formula; system; functional; remark; result
amorphous SiO2 with 4.1 F per nm²; "etch step (*O)SiF3 + HF(g) + HF(g) → *OH + HF(g) + SiF4(g) (HF breaking the last Si-O back bond, with a second HF as the proton's relay; once the site has reacted with 1 HF), at the Si that starts bonded to F at 1.56, F at 1.57, F at 1.57 and O at 1.61 Å, whose 1.61 Å bond breaks, 1.45 nm² cell"; r2SCAN+rVV10; "this method missed its lab check on barriers; one patch of a glass that a learned potential made; one site of one small amorphous model; the surface is metastable, as it has a lower form"; "E_a (from the adsorbed state) 0.77 eV; ΔE_TS vs. isolated reactants -0.08 eV; activation energy of the reverse reaction starting from the adsorbed products 0.92 eV; overall barrier height (greatest energy of any state above any preceding one, desorption steps included) 0.80 eV"
one oxygen atom introduced into the amorphous W2N structure; mean over cells, without zero-point energy; PBEsol on rescaled r2SCAN geometries; "not checked against measurements; a cell of the glass isn't fully settled; one hop may have a higher saddle; for H in metallic glasses such barriers are mostly above the measured ones; a learned potential made the glass"; "overall activation barrier per atom for permeation from triplet O2 in the gas phase -0.46 eV; activation barrier for diffusion 2.59 eV"